DFT results

Calculations on Na3AsS4 (P-43m) with SevenNet-l3i5 (machine-learned potential) yield a cell volume per atom of 41.8 A^3/atom. With GGA-PBEsol, we obtain for Ga6PAs2Sb3 (P3m1) a Hill-averaged shear modulus G_H of 36.25 GPa, a Young's modulus (Voigt–Reuss–Hill average) of 90.54 GPa, a single-crystal elastic constant C11 of 113.7 GPa, a single-crystal elastic constant C12 of 35.47 GPa, a single-crystal elastic constant C13 of 29.37 GPa and a single-crystal elastic constant C33 of 125.2 GPa. With DFT-LDA, we obtain for rock-salt SnSe a Hill-averaged shear modulus G_H of 33.34 GPa, a Young's modulus (Voigt–Reuss–Hill average) of 84.15 GPa, a single-crystal elastic constant C11 of 154.1 GPa, a single-crystal elastic constant C12 of 11.32 GPa, a single-crystal elastic constant C44 of 18.90 GPa and a ν (Hill average) of 0.262. Experimentally, SnSe (α, Pnma) has a shear modulus of 16 GPa, a Young's modulus of 39 GPa and a Poisson's ratio of 0.22. Calculations on Al2BiTiO6 (R32) with r²SCAN yield a density of electronic states g(E) within roughly 0.2 eV on either side of the Fermi level of 0.293 states/eV per atom, a DOS spin polarization near E_F of 100 % and a maximum atom-resolved spin moment of 0.766 μ_B. Calculations on Tl3ClBr2 (P-6m2) (+2.4% equibiaxial strain in (0001), other strain components zero) with GGA-PBEsol yield a hole conductivity effective mass (directional harmonic mean) of 0.466 m₀. Calculations on AlScGeO (R-3m) with DFT-LDA yield a density of electronic states g(E) within roughly 0.2 eV on either side of the Fermi level of 0.126 states/eV per atom. Calculations on 3C-Ag with PBE+SOC yield a density of electronic states g(E) within roughly 0.2 eV on either side of the Fermi level of 0.268 states/eV per atom and a ⟨v_F⟩ of 14.22 10⁵ m/s. Calculations on nitratine (NaNO3) (R-3c) ((0001) in-plane biaxial strain of +2.4%) with PBE+D3 yield a strain energy of 2.728 meV per atom and a mean in-plane normal stress in the tension-positive convention of 1.404 GPa. Calculations on Ga2MgGeN4 (Pmm2) ((001) in-plane biaxial strain of -1%) with mBJ yield a computed E_gap of 2.22 eV. With r²SCAN, we obtain for Cr2GeO4F2 (Pnma) (at the lattice parameters of V2GeO4F2) a maximum atom-resolved spin moment of 2.396 μ_B. Calculations on Sr2HfTiO6 (P4/mmm) (+1% uniaxial strain along [100], other dimensions held) with GLLB-SC yield an effective mass of electrons of 0.90 m₀. Calculations on Li2KPS4 (I-42m) with DFT-LDA yield a hole conductivity effective mass (directional harmonic mean) of 1.155 m₀, a Hill-averaged shear modulus G_H of 17.99 GPa, a Young's modulus (Voigt–Reuss–Hill average) of 46.23 GPa, a single-crystal elastic constant C11 of 69.46 GPa and a single-crystal elastic constant C12 of 30.62 GPa. With PBE+D3(BJ), we obtain for AgHgBrI (P3m1) (at 6 GPa) (remark: doubtful) a density of electronic states g(E) within roughly 0.4 eV on either side of the Fermi level of 0.535 states/eV per atom. Calculations on hexagonal YSi2 with rSCAN yield a density of electronic states g(E) within roughly 0.2 eV on either side of the Fermi level of 0.576 states/eV per atom. Calculations on CuPt-ordered Ga2PAs (R3m) (+2.4% uniaxial strain along [0001], other dimensions held) with PET-OMat-S (machine-learned potential) yield a strain energy of 5.594 meV per atom and a uniaxial normal stress (compression negative) of 3.264 GPa. Calculations on GeSi2O6 (C222) (at 12 GPa) with r²SCAN yield a cell volume per atom of 13.3 A^3/atom.